rock-salt CaO (Fm-3m) by HSE06 => theoretical band gap Eg 5.26 eV [lab value: band gap = 6.9 eV (direct, from optical data)]